DFT results

phonons alone in PBEsol, at 300 K run on B2 RhAl in Pm-3m finished: electronic mean free path ℓ at T = 300 K = 54.9 nm
phonons alone in r2SCAN, at 300 K run on GaPdTm in Pnma, No. 62 finished: electronic mean free path ℓ at T = 300 K = 4.43 nm, phonon contribution to the electrical resistivity at 300 K at the r2SCAN level, with any spin-orbit coupling (SOC) correction included = 36.10 μΩ-cm